Computed values

crystal & space group & method & result \\
\hline
monoclinic Ga4Ir2La3 & #12 & r2SCAN & number of 5d electrons per lanthanum atom in filled states 2.1; band center ε_5d − EF of occupied La states -2.51 eV; number of 4f electrons per lanthanum atom in filled states 0.2; band center ε_4f − EF of occupied La states -1.57 eV; number of 5d electrons per iridium atom in filled states 8.0; band center ε_5d − EF of occupied Ir states -2.38 eV \\
orthorhombic Zn2IrCa2 & #71 & r2SCAN & number of 5d electrons per iridium atom in filled states 8.7; band center ε_5d − EF of occupied Ir states -2.01 eV; number of 3d electrons per zinc atom in filled states 10; band center ε_3d − EF of occupied Zn states -7.30 eV \\